Calculated properties

With PBE+D3(BJ), we obtain for a sheet of PtS2 (space group P-3m1) (3 layers) a mean nearest-neighbor separation of 2.389 Å, a distance between the outermost atomic planes of 11.92 Å and a mean interlayer distance of 4.736 Å.

With PBE, we obtain for an alpha-cobalt metal(0001) slab (8.0 Å slab) a mean nearest-neighbor separation of 2.423 Å, a film thickness t from the outermost nuclear positions of 5.978 Å and a minimum atomic pair distance r_min of 2.423 Å.

With PBE, we obtain for the (001) surface of CdSbS2Cl (space group Pnma) (6.4 Å film) a mean nearest-neighbor separation of 2.490 Å, a film thickness t from the outermost nuclear positions of 5.029 Å and a minimum atomic pair distance r_min of 2.339 Å.

With LDA, we obtain for a HfWO4(001) slab (space group No. 14) (5.1 Å slab) a mean nearest-neighbor separation of 1.912 Å, a film thickness t from the outermost nuclear positions of 4.233 Å and a minimum atomic pair distance r_min of 1.832 Å.

Calculations on the (11-20) surface of TiAl (space group P-6m2) (4.3 Å film) with PBEsol yield a mean nearest-neighbor separation of 2.705 Å, a film thickness t from the outermost nuclear positions of 2.751 Å and a minimum atomic pair distance r_min of 2.614 Å.

With PBEsol, we obtain for the (001) surface of GaNbO4 (gallium orthoniobate) (space group No. 12) (12.6 Å slab) a mean nearest-neighbor separation of 1.885 Å, a film thickness t from the outermost nuclear positions of 10.98 Å and a minimum atomic pair distance r_min of 1.791 Å.

With PBEsol, we obtain for a Ta3MoCo2(110) slab (space group No. 42) (4.2 Å slab) a mean nearest-neighbor separation of 2.468 Å, a film thickness t from the outermost nuclear positions of 2.927 Å and a minimum atomic pair distance r_min of 2.438 Å.

With r2SCAN, we obtain for the (11-20) surface of CsLuS2 (space group R-3m) (4.0 Å film) a mean nearest-neighbor separation of 2.820 Å, a film thickness t from the outermost nuclear positions of 2.867 Å and a minimum atomic pair distance r_min of 2.553 Å.

With r2SCAN, we obtain for an ordered Ta0.5Nb0.5P(010) slab (space group No. 44) (6.7 Å slab) a mean nearest-neighbor separation of 2.445 Å, a film thickness t from the outermost nuclear positions of 5.260 Å and a minimum atomic pair distance r_min of 2.375 Å.

Calculations on an isolated sheet of NbBiCl (space group No. 156) (2-layer stack) with rev-vdW-DF2 yield a mean nearest-neighbor separation of 2.708 Å, a distance between the outermost atomic planes of 11.81 Å and a mean interlayer distance of 7.692 Å.

Calculations on an AuGaTe2(11-20) slab (space group No. 160) (6.8 Å slab) with PBE yield a mean nearest-neighbor separation of 2.637 Å, a film thickness t from the outermost nuclear positions of 5.292 Å and a minimum atomic pair distance r_min of 2.581 Å.

Calculations on a slab model of the (010) surface of Sc2Pt3Si2 (thickness ~9 Å, Hf replacing the outermost Sc atoms) with PBEsol yield a mean nearest-neighbor separation of 2.544 Å, a distance between the outermost atomic planes of 7.356 Å and a minimum distance d_min from a substitution site to any atom in the rest of the slab of 2.746 Å.

With PBE+D3(BJ), we obtain for an isolated sheet of tetragonal tin(II) oxide (3-layer stack) a mean nearest-neighbor separation of 2.237 Å, a distance between the outermost atomic planes of 11.91 Å and a mean interlayer distance of 4.783 Å.

Calculations on a Si2CN4(100) slab (space group No. 41) (8.3 Å slab) with PBE yield a mean nearest-neighbor separation of 1.482 Å, a film thickness t from the outermost nuclear positions of 6.821 Å and a minimum atomic pair distance r_min of 1.201 Å.

With r2SCAN+D3(BJ), we obtain for an isolated sheet of BiSbSe2Te (space group No. 160) (3-layer stack) a mean nearest-neighbor separation of 2.899 Å, a distance between the outermost atomic planes of 27.00 Å and a mean interlayer distance of 9.902 Å.

Calculations on a TiTaSi4(110) slab (space group No. 22) (4.1 Å slab) with r2SCAN yield a mean nearest-neighbor separation of 2.444 Å, a film thickness t from the outermost nuclear positions of 3.043 Å and a minimum atomic pair distance r_min of 2.402 Å.

With PBEsol, we obtain for the (100) surface of BaMgGe (space group P4/nmm) (9.3 Å film) a mean nearest-neighbor separation of 2.935 Å, a film thickness t from the outermost nuclear positions of 7.140 Å and a minimum atomic pair distance r_min of 2.706 Å.

With PBEsol, we obtain for a ScCu3In2O6(010) slab (space group No. 12) (14.8 Å slab) a mean nearest-neighbor separation of 1.890 Å, a film thickness t from the outermost nuclear positions of 12.98 Å and a minimum atomic pair distance r_min of 1.796 Å.

With PBEsol, we obtain for a TaVO5(010) slab (space group No. 11) (3.7 Å slab) a mean nearest-neighbor separation of 1.763 Å, a film thickness t from the outermost nuclear positions of 2.207 Å and a minimum atomic pair distance r_min of 1.624 Å.

With PBEsol, we obtain for a Ni2AgSn(110) slab (space group No. 225) (6.5 Å slab) a mean nearest-neighbor separation of 2.582 Å, a film thickness t from the outermost nuclear positions of 4.500 Å and a minimum atomic pair distance r_min of 2.516 Å.

Calculations on a marcasite-type nickel diantimonide(010) slab (6.3 Å slab) with PBEsol yield a mean nearest-neighbor separation of 2.486 Å, a film thickness t from the outermost nuclear positions of 4.771 Å and a minimum atomic pair distance r_min of 2.480 Å.

Calculations on an ordered Sc0.5In0.5N(11-20) slab (space group No. 166) (9.8 Å slab) with PBEsol yield a mean nearest-neighbor separation of 2.155 Å, a film thickness t from the outermost nuclear positions of 8.043 Å and a minimum atomic pair distance r_min of 2.066 Å.

With PBEsol, we obtain for an anti-NiAs-type rhodium monoboride(10-10) slab (5.8 Å slab) a mean nearest-neighbor separation of 2.049 Å, a film thickness t from the outermost nuclear positions of 4.702 Å and a minimum atomic pair distance r_min of 1.930 Å.

Calculations on the (010) surface of TiSi (titanium monosilicide) (space group No. 65) (4.2 Å slab) with PBE yield a mean nearest-neighbor separation of 2.630 Å, a film thickness t from the outermost nuclear positions of 2.097 Å and a minimum atomic pair distance r_min of 2.618 Å.

Calculations on a TiVO4(100) slab (space group No. 31) (7.4 Å slab) with PBEsol yield a mean nearest-neighbor separation of 1.760 Å, a film thickness t from the outermost nuclear positions of 5.957 Å and a minimum atomic pair distance r_min of 1.699 Å.

With PBE+D3(BJ), we obtain for a sheet of Mo2S3Se (space group C2/m) (2 layers) a mean nearest-neighbor separation of 2.419 Å, a distance between the outermost atomic planes of 9.480 Å and a mean interlayer distance of 6.085 Å.

With PBEsol, we obtain for an orthorhombic lanthanum scandium oxide(001) slab (5.6 Å slab) a mean nearest-neighbor separation of 2.087 Å, a film thickness t from the outermost nuclear positions of 4.561 Å and a minimum atomic pair distance r_min of 1.975 Å.

Calculations on a Zr2CN(10-10) slab (space group No. 166) (3.8 Å slab) with PBEsol yield a mean nearest-neighbor separation of 2.134 Å, a film thickness t from the outermost nuclear positions of 2.280 Å and a minimum atomic pair distance r_min of 2.106 Å.

Calculations on a slab model of the (10-10) surface of TaN (tantalum(III) nitride) (thickness ~8 Å, Mo replacing the outermost Ta atoms) with PBEsol yield a mean nearest-neighbor separation of 2.055 Å, a distance between the outermost atomic planes of 5.450 Å and a minimum distance d_min from a substitution site to any atom in the rest of the slab of 2.031 Å.

With PBEsol, we obtain for an In3NPSb(11-20) slab (space group No. 156) (4.0 Å slab) a mean nearest-neighbor separation of 2.330 Å, a film thickness t from the outermost nuclear positions of 3.447 Å and a minimum atomic pair distance r_min of 2.072 Å.

With PBE, we obtain for a slab model of the (11-20) surface of Al4C2Si (thickness ≈ 7 Å, indices referred to the ordered cell, Sn substituted for the outermost Si) a mean nearest-neighbor separation of 2.052 Å, a distance between the outermost atomic planes of 7.222 Å and a minimum distance d_min from a substitution site to any atom in the rest of the slab of 2.660 Å.

With LDA, we obtain for the (001) surface of W2MoSi6 (space group C222) (6.6 Å film) a mean nearest-neighbor separation of 2.512 Å, a film thickness t from the outermost nuclear positions of 4.496 Å and a minimum atomic pair distance r_min of 2.429 Å.